Computed values

## RhPt3 (Fmmm)
PBEsol results
computed band gap: 0.00 eV

## titanium rhodium boride (Ti$_{2}$Rh$_{6}$B) (Fm$\bar{3}$m), (111)-oriented surface, 4.5 Å film
HSE06 results
computed band gap: 0.00 eV

## Ba2SrS3 (P-3m1), (10-10) surface, 3.8 Å film
HSEsol results
computed band gap: 2.22 eV

## BaCa3Co2Na2N2 (Fmmm)
HSE06 results
computed band gap: 0.00 eV

## ordered ZnTe$_{0.5}$Se$_{0.5}$ (P4mm)
HSE06 results
computed band gap: 1.91 eV
measured: ZnTe0.5Se0.5 (alloy, F-43m): band gap 2.12 eV

## cadmium tin selenide (Cd$_{4}$SnSe$_{5}$) (I4/mmm), (001)-oriented surface, 14.2 Å film
HSE06 results
computed band gap: 0.00 eV

## arsenopyrite-type FeAsSe, (010)-oriented surface, 8.7 Å film
HISS results
computed band gap: 0.31 eV
measured: bulk FeAsSe (arsenopyrite type, P21/c): band gap 0.6 eV (ceramic, thermal gap, from resistivity at 600-900 K, resistivity vs temperature)

## InGa$_{5}$Te$_{3}$Se$_{3}$ (Cm), 2D form, 2 layers
HISS results
computed band gap: 2.45 eV

## Hf$_{5}$MnRh$_{4}$ intermetallic (P4/mmm), (110)-oriented surface, 9.0 Å film
HSE06 results
computed band gap: 0.00 eV

## cesium palladium gold oxide (Cs$_{2}$PdAuO$_{4}$) (Amm2), (010)-oriented surface, 5.2 Å film
PBEsol results
computed band gap: 0.00 eV

## magnesium scandium arsenide (Mg$_{2}$ScAs$_{2}$) (P$\bar{3}$m1)
HISS results
computed band gap: 0.00 eV

## Ge$_{2}$Sb$_{2}$Se$_{5}$ (Cm)
HSE06 results
computed band gap: 0.21 eV

## francium thallium chloride (FrTl$_{2}$Cl$_{3}$) (I4/mmm), (100)-oriented surface, 7.0 Å film
mBEEF results
computed band gap: 3.14 eV

## ScTlGeCl$_{6}$, (11$\bar{2}$0) slab, about 10 Å thick (on the ordered crystal's own axes), with F for the outermost Cl
HSE06 results
computed band gap: 4.23 eV

## cesium rubidium chromium selenide (CsRb$_{2}$Cr$_{3}$Se$_{6}$) (Cm)
PBEsol results
computed band gap: 0.89 eV

## LaYSeS (R3m)
HSE06 results
computed band gap: 0.00 eV

## ordered LiBa$_{0.5}$Ca$_{0.5}$P (P$\bar{3}$m1), (11$\bar{2}$0)-oriented surface, 6.6 Å film
PBEsol results
computed band gap: 0.80 eV

## francium telluride (Fr$_{2}$Te$_{3}$) (Cmc2$_{1}$), (110)-oriented surface, 13.9 Å film
rMS-RPBEl results
computed band gap: 1.12 eV

## Y$_{2}$OS$_{2}$ (P2$_{1}$/c)
HSE03 results
computed band gap: 3.36 eV

## Ru$_{3}$Ir$_{2}$NiAl$_{2}$ intermetallic (P4/mmm)
HISS results
computed band gap: 0.00 eV

## ZrSi2 (Cmcm), (100) surface, 7.3 Å film
HSE06 results
computed band gap: 0.00 eV
measured: bulk ZrSi2 (Cmcm): band gap 0 eV (metallic, no gap)

## InSbS4 (P2/m), sheet, 2 layers
r2SCAN+rVV10 results
computed band gap: 0.60 eV

## thallium manganese tin telluride (Tl$_{2}$MnSnTe$_{4}$) (I$\bar{4}$2m), (100)-oriented surface, 12.6 Å film
HSE06 results
remark: not the ground state
computed band gap: 1.24 eV

## Ca$_{6}$SeS$_{5}$ (C2/m)
M06-SX results
computed band gap: 3.56 eV